At the transition-state theory on ωB97M-V//r²SCAN+rVV10 level, bis(ethylcyclopentadienyl)ruthenium adsorbed on a full inhibitor layer of aniline (bound by aniline → C6H6N* + H*; 1.4 per nm²) on dried amorphous SiO2, with strained, exposed Si and 1.4 free OH per nm² (1.45 nm² cell, gas at 10 Pa) (remark: not checked against measurements; one patch of a glass that a learned potential made; the slab has a lower form; with estimated vibrations) shows a log10 θeq of the intact molecule at 250 °C, neglecting reactions of -4.7.

According to transition-state theory on optB88-vdW//r²SCAN+rVV10, tricarbonyl(trimethylenemethane)ruthenium adsorbed on a full inhibitor layer of butanethiol (bound by BuSH + OH* → C4H9S* + H2O; 5.7 per nm²) on wz-CoO(0001) with 5.7 bridging OH nm⁻², as a model of the native oxide on cobalt (1.40 nm² periodic slab, gas held at 10 Pa) (remark: not checked against measurements; this method nearly closes the oxide's gap; with estimated vibrations) has a log10 θeq of the intact molecule at 250 °C, neglecting reactions of -9.6.

According to transition-state theory on r²SCAN+rVV10, (1,3-cyclohexadiene)(p-cymene)ruthenium adsorbed on TiN(111) covered by a complete O layer continuing the N sublattice, with H on one third of the O atoms (0.93 nm² periodic slab, gas held at 10 Pa) (remark: not checked against measurements; crowded by its periodic images) has a log10 θeq of the intact molecule at 250 °C, neglecting reactions of -2.3.

At the transition-state theory on rev-vdW-DF2//r²SCAN+rVV10 level, tetrakis(dimethylamido)hafnium adsorbed on a full inhibitor layer of acetone (bound by acetone → C3H5O* + ½ H2; 4.7 per nm²) on clean W(110) (1.48 nm² periodic slab, gas held at 10 Pa) (remark: not checked against measurements; with estimated vibrations) shows a log10 θeq of the intact molecule at 250 °C, neglecting reactions of -9.8.

At the transition-state theory on optB88-vdW//r²SCAN+rVV10 level, tricarbonyl(trimethylenemethane)ruthenium adsorbed on Ru(0001) with 1 ML of H in fcc hollow sites (1.01 nm² periodic slab, gas held at 10 Pa) (remark: not checked against measurements; another reaction may be faster) shows a log10 θeq of the intact molecule at 250 °C, neglecting reactions of -8.2.

According to transition-state theory on optB88-vdW//r²SCAN+rVV10, HfCl4 adsorbed on a full inhibitor layer of butanethiol (bound by BuSH + NH2* → C4H9S* + NH3; 3.8 per nm²) on aminated m-HfO2(001) slab carrying bridge-bonded NH2 (3.8 nm⁻²) and bridge-bonded OH (3.8 nm⁻²) (1.06 nm² periodic slab, gas held at 10 Pa) (remark: not checked against measurements; the slab has a lower form; with estimated vibrations) has a log10 θeq of the intact molecule at 250 °C, neglecting reactions of -9.0.

According to transition-state theory on r²SCAN+rVV10, H2 adsorbed on a full inhibitor layer of 3-hexyne (bound by hexyne + H* → C6H11*; 2.7 per nm²) on amorphous MoO3 surface bearing 4.1 OH groups per square nanometer, a model of the native oxide on Mo metal (1.46 nm² periodic slab, gas held at 10 Pa) (remark: this method missed its lab check on layers' densities and losses; one patch of a glass that a learned potential made) has a log10 θeq of the intact molecule at 250 °C, neglecting reactions of -8.2.

According to transition-state theory on rev-vdW-DF2//r²SCAN+rVV10, Mo(CO)6 adsorbed on a full inhibitor layer of N,N-dimethylaniline (bound by PhNMe2 → C8H10N* + ½ H2; 2.0 per nm²), less one molecule per cell, on clean Mo(110) (1.54 nm² periodic slab, gas held at 10 Pa) (remark: not checked against measurements; the adsorbed molecule has taken so much charge that it has all but reacted; with estimated vibrations) has a log10 θeq of the intact molecule at 250 °C, neglecting reactions of 0.0.

At the transition-state theory on ωB97M-V//r²SCAN+rVV10 level, bis(ethylcyclopentadienyl)ruthenium adsorbed on a full inhibitor layer of aniline (bound by aniline → C6H6N* + H*; 2.7 per nm²), less one molecule per cell, on Al2O3 (amorphous, bare surface) (1.11 nm² periodic slab, gas held at 10 Pa) (remark: not checked against measurements; crowded by its periodic images; one patch of a glass that a learned potential made; with estimated vibrations) shows a log10 θeq of the intact molecule at 250 °C, neglecting reactions of -0.6.

According to transition-state theory on r²SCAN+rVV10, tricarbonyl(trimethylenemethane)ruthenium adsorbed on a full inhibitor layer of aniline (bound by aniline → C6H6N* + ½ H2; 3.9 per nm²) on clean Cu(100) (1.01 nm² periodic slab, gas held at 10 Pa) (remark: not checked against measurements; with estimated vibrations) has a log10 θeq of the intact molecule at 250 °C, neglecting reactions of -8.4.

According to transition-state theory on HSE06-D3(BJ)//r²SCAN+rVV10, MoO2Cl2 adsorbed on a full inhibitor layer of trimethoxy(propyl)silane (bound by Si(nPr)(OMe)3 + H* → SiC5H13O2* + CH4O; 2.0 per nm²) on a-WO3 with 4.1 OH/nm² (W native oxide model) (1.46 nm² periodic slab, gas held at 10 Pa) (remark: not checked against measurements; one patch of a glass that a learned potential made; with estimated vibrations) has a log10 θeq of the intact molecule at 400 °C, neglecting reactions of -8.5.

At the transition-state theory on HSE06-D3(BJ)//r²SCAN+rVV10 level, MoCl5 adsorbed on a full inhibitor layer of phenol (bound by phenol → C6H5O* + H*; 1.7 per nm²), less one molecule per cell, on a-Si3N4 slab terminated by NH2 (4.3 nm⁻²) and NH (4.3 nm⁻²) (1.16 nm² periodic slab, gas held at 10 Pa) (remark: not checked against measurements; its electronic state is in doubt; one patch of a glass that a learned potential made; the slab has a lower form; with estimated vibrations) shows a log10 θeq of the intact molecule at 400 °C, neglecting reactions of -2.6.